Within r²SCAN, static, by perturbation theory, Ta2H7SiAs3O18 (space group P1) is found to have a static d for like polarisations in the best direction of 3.04 pm/V and a powder's static d of 2.16 pm/V.
Ac2BeO4 (space group P21/c) was studied in r²SCAN, of the electrons alone, at long wavelengths, where its refractive index equals 2.075 and its birefringence equals 0.043.
Within r²SCAN, LiLaSnGe (lithium lanthanum tin germanide) (space group Cmcm) is found to have an energy of formation of -0.74 eV/atom.
Within r²SCAN+rVV10, CuTiS2 (space group R3m) is found to have a density of 4.51 g/cm³, a cohesive energy of 4.93 eV/atom and a states at Fermi level of 0.511 per eV per atom.
Li3PdHF2 (space group R-3m) was studied in r²SCAN, where its density equals 4.29 g/cm³, its energy above competing phases equals 50 meV/atom, its cohesive energy equals 3.79 eV/atom and its states at Fermi level equals 0.09 per eV per atom.
Within r²SCAN, Ra3Au (space group P6322) is found to have a density of 6.19 g/cm³ and a cohesive energy of 2.35 eV/atom.
MgTi5As2O16 (space group Cmmm) was studied in r²SCAN, where its density equals 4.59 g/cm³, its energy above competing phases equals 45 meV/atom and its cohesive energy equals 5.86 eV/atom.
PtPb intermetallic (space group P63/mmc) was studied in r²SCAN, where its logarithmic mean energy of the phonons that couple in r2SCAN equals 7.4 meV, its London penetration depth without defects in r2SCAN equals 38 nm, its coherence length without defects in r2SCAN equals 276 nm, its spread of the superconducting gap over the Fermi surface in r2SCAN equals 66 % and its product of λ and the phonons' mean square energy equals 57 meV².
SrIn3 intermetallic (space group P63/mmc) was studied in r²SCAN, for the best-conducting or the mean polarisation, where its energy of the lowest plasmon for the best-conducting or the mean polarisation equals 10.89 eV.
Within HSE, RbNaHfO3 (space group Cmcm) is found to have a calculated least direct gap of 5.32 eV.
Li4Cu2S3 (lithium copper sulfide) (space group Fmmm) was studied in r²SCAN+D4, where its volume equals 16.0 Å³/atom.
Within RPBE against the same mixture, strontium azide (space group Fddd) (compare: mixture) is found to have an energy in RPBE above the mixture of its competing phases of 109 meV per atom.
Within HSE06+D3, Hg2CdCl4 (space group C2/m) is found to have a calculated band gap of 3.56 eV.
Within a learned potential, on a structure that the potential relaxed and DFT didn't, NaO2H3 (space group Pna21) is found to have a volume by a learned potential, on a structure that it relaxed and DFT didn't of 8.77 Å³ per atom, a formation energy by a learned potential, on a structure that it relaxed and DFT didn't of -1.315 eV per atom and an energy above rivals by a learned potential, on a structure that it relaxed and DFT didn't of 25 meV per atom. In the lab, NaO2H3 (Pbca) shows a formation enthalpy of -732.7 kJ/mol (298 K).
GaTeBr3Cl4 (space group P3) (element: Br) was studied in r²SCAN+D4 with spin-orbit coupling, where its field gradient Vzz at Br equals 64.76 10²¹ V/m², its asymmetry η of the gradient at Br equals 0.05, its quadrupole coupling of ⁷⁹Br equals 483.4 MHz and its quadrupole resonance frequency of ⁷⁹Br equals 241.8 MHz.
bismuth telluroiodide (space group P-3m1) was studied in optB86b-vdW, where its volume equals 38.2 Å³/atom.